{"formula": "an extra F atom in amorphous TaC", "case": "in one cell, at the highest saddle of the easiest endless path, with nearby atoms Ta 2.13, Ta 2.16, C 2.27, Ta 2.27, C 2.32, Ta 2.34, Ta 2.67 Å away, without zero-point energy", "xc": "RPBE on rescaled r2SCAN geometries", "remark": "not checked against measurements; a site's energy may be too low, if the glass itself settled; a most stable site has a host atom moved to another place, and a lower one may have been missed; for H in metallic glasses such barriers are mostly above the measured ones; a learned potential made the glass", "energy barrier to diffusion E_diff [eV]": 2.82}
{"formula": "additional C atom in a-Ru72B28", "case": "averaged over structural models, ZPE neglected", "xc": "RPBE on rescaled r2SCAN geometries", "remark": "not checked against measurements; a site's energy may be too low, if the glass itself settled; a most stable site has a host atom moved to another place, and a lower one may have been missed; for H in metallic glasses such barriers are mostly above the measured ones; a learned potential made the glass", "energy barrier to diffusion E_diff [eV]": 1.55}
{"formula": "additional Br atom in a-Ti42Si8N50", "case": "averaged over structural models, ZPE neglected", "xc": "RPBE on rescaled r2SCAN geometries", "remark": "not checked against measurements; the glass itself settled at a site, which makes this unsure; a most stable site has a host atom moved to another place, and a lower one may have been missed; an unconverged hop may be higher; leaves out a cell with no converged saddle; for H in metallic glasses such barriers are mostly above the measured ones; a learned potential made the glass", "energy barrier to diffusion E_diff [eV]": 4.40}
{"formula": "additional Cl atom in a-Ru37Ta37N26", "case": "averaged over structural models, ZPE neglected", "xc": "DFT (r2SCAN)", "remark": "not checked against measurements; a most stable site has a host atom moved to another place, and a lower one may have been missed; an unconverged hop may be higher; a site's energy may be too low, if the glass itself settled; leaves out a cell with no converged saddle; for H in metallic glasses such barriers are mostly above the measured ones; a learned potential made the glass", "energy barrier to diffusion E_diff [eV]": 3.41}